Computed values

r2SCAN+rVV10 gives a nonpolar o-phase (Pbcn) HfO2 (100) film with 6 layers of metal ions and vacuum on both sides (O exchanged for NH on both surfaces at 1 per 30 Å² each, indexed to lattice parameters 4.9, 5.7 and 5.2 Å) (remark: the same calculation in HSE06 missed its lab check; sensitive to the arrangement of H; the k-mesh can miss a band edge) an ionisation potential from the bulk valence band maximum averaged over the two faces of 6.92 eV. TASK on r2SCAN geometries predicts that Sn-substituted 4H-SiC (P63mc, dopant concentration 7.6×10²⁰ cm⁻³, 1.56% of C positions) (neutral dopant in a periodic supercell, hexagonal site with 4 Si neighbors, undoped r2SCAN lattice parameters, 3m site symmetry, without SOC) (remark: not checked against measurements; another form is close in energy, and other methods may prefer it) has a calculated mean height above the valence band edge of the impurity band in the forbidden gap of 0.87 eV, a calculated low-energy edge of the impurity band in the forbidden gap, measured from the VB top of 0.64 eV, a calculated upper edge of the dopant-induced band in the gap with respect to the valence-band maximum of 1.19 eV, an electron occupancy of the impurity band in the bandgap of 100 %, a fraction of the in-gap impurity band localized on Sn of 33 % and a fraction of the in-gap impurity band localized on the nearest neighbors of Sn of 20 %.